Simulation summary

t-Te, +2% uniaxial strain along [11-20] by MACE-MPA-0+D3(BJ) (machine-learned potential) (remark: doubtful: it relaxed to a cell whose proportions differ from the given one's by over 8%) => lowest optical phonon at the zone centre (negative if imaginary) 66.05 cm⁻¹
NbTa [P4/mmm] by SCAN => calculated band gap 0.00 eV
SnGeTe4 [Cmmm] by TPSS => density of states within about 0.2 eV of the Fermi level 0.860 states/eV per atom
LaTiNO2 [Pmma] by MACE-MPA-0 (machine-learned potential) => volume 12.5 Å³/atom
KRbMn2O3 [R-3m] by DFT-PBEsol (remark: not the ground state) => net magnetic moment 1.13 μB/atom
Ti2SiGe [Pmmm], -1.5% biaxial strain in the (001) plane by DFT (LDA) => volume 14.4 Å³/atom
LaPd2P2 [I4/mmm], +2.4% biaxial strain in the (001) plane by rev-vdW-DF2 => density of states within about 0.2 eV of the Fermi level 0.304 states/eV per atom
Ba2HgB2O6 [R-3m], at 7.5 GPa by DFT-PBE => volume 13.4 Å³/atom
GeSi5 [C2/m], -1.5% uniaxial strain along [010] by DFT (LDA) (remark: doubtful: the gap is so narrow that the bands may be crossed or inverted) => calculated smallest direct gap 0.321 eV
MgZn5O6 [Cm], +2.4% uniaxial strain along [001] by rigid-ion Morse (force field) => energy relative to the unstrained cell 2.310 meV/atom, uniaxial stress, positive in tension 2.689 GPa
GeSi7C8 [Cm] by TPSS => hole mass (harmonic mean over directions) 0.700 m_e
Li2LaSn [Fm-3m] by RPBE+D3 => density of states within about 0.2 eV of the Fermi level 0.360 states/eV per atom, mean Fermi velocity 6.267 10⁵ m/s
MgLaTl [P-62m] by DFT-PBE (remark: doubtful) => density of states within about 0.2 eV of the Fermi level 0.271 states/eV per atom
GeSi2O6 [C2], -1.5% biaxial strain in the (001) plane by DFT-PBEsol => mean electron effective mass 0.52 m_e
LiAg6Cd [P4/mmm] by AM05 => lowest optical phonon at the zone centre (negative if imaginary) 85.61 cm⁻¹
B2 TiCu by PET-OMat-S (machine-learned potential) => bulk modulus 123 GPa